Computed values

Ra4Ir2O9 (space group P-3m1), transition: Curie / r2SCAN fit to orders, Monte Carlo / Curie temperature from energy mapping 268 K